Cp adsorbed on Al/Ni-terminated NiAl(110) precovered with 6.4 Al(CH3) per nm², in-plane cell area 0.94 nm²
functional: r2SCAN+rVV10//rev-vdW-DF2
remark: the same calculation in rev-vdW-DF2 missed its lab check on clean surfaces; it binds differently on the clean surface
change in adsorption energy relative to the clean surface (positive = weaker binding): 1.91 eV

adsorbed MoCl$_5$ on Mo(110) with preadsorbed O at 10.7 atoms/nm², in-plane cell area 1.12 nm²
functional: RPBE//rev-vdW-DF2
remark: the same calculation in rev-vdW-DF2 missed its lab check on clean surfaces; the layer rearranges into a higher form than its reference, and a lower one may exist; it may split as it lands; an adsorbed state may be short-lived; the layer has a lower arrangement that the search missed
change in adsorption energy relative to the clean surface (positive = weaker binding): 3.75 eV

CH$_3$ on EtCp-precovered Ru(0001) (1.3 EtCp/nm²), in-plane cell area 1.59 nm²
functional: rev-vdW-DF2
remark: this method missed its lab check on clean surfaces; the clean surface's cell may differ in width
change in adsorption energy relative to the clean surface (positive = weaker binding): 0.16 eV

Al(CH3)3 adsorbed on Al-terminated θ-CuAl2(001) precovered with 6.8 CH3 per nm², 1.46 nm² cell
functional: optB88-vdW//rev-vdW-DF2
remark: the same calculation in rev-vdW-DF2 missed its lab check on clean surfaces; the surface itself rearranges; it binds differently on the clean surface
change in adsorption energy relative to the clean surface (positive = weaker binding): 0.38 eV

Si3H8 adsorbed on Si-terminated TaSi2(10-12) precovered with 9.2 Cl per nm², 1.53 nm² cell
functional: optB88-vdW//rev-vdW-DF2
remark: the same calculation in rev-vdW-DF2 missed its lab check on clean surfaces; the surface itself rearranges; it may split as it lands; an adsorbed state may be short-lived; may include a further rebuilding of the surface; the layer is metastable; it binds differently on the clean surface
change in adsorption energy relative to the clean surface (positive = weaker binding): 0.48 eV

NH2 adsorbed on Ir(111) precovered with 1.2 (MeCp) per nm², 1.61 nm² cell
functional: rev-vdW-DF2
remark: this method missed its lab check on clean surfaces; the clean surface's cell may differ in width
change in adsorption energy relative to the clean surface (positive = weaker binding): 0.19 eV

PF$_3$ adsorbed on the Si-precovered (15.4 nm⁻²), Co/Si-terminated (100) surface of CoSi, in-plane cell area 1.56 nm²
functional: optB88-vdW//rev-vdW-DF2
remark: the same calculation in rev-vdW-DF2 missed its lab check on clean surfaces; the layer is metastable; the clean surface's cell may differ in width; it binds differently on the clean surface
change in adsorption energy relative to the clean surface (positive = weaker binding): 1.49 eV

Si3H8 adsorbed on Si-terminated C54-TiSi2(111) precovered with 8.8 Si per nm², 1.36 nm² cell
functional: RPBE//rev-vdW-DF2
remark: the same calculation in rev-vdW-DF2 missed its lab check on clean surfaces; an adsorbed state may be short-lived; it may split as it lands; it binds differently on the clean surface
change in adsorption energy relative to the clean surface (positive = weaker binding): -0.09 eV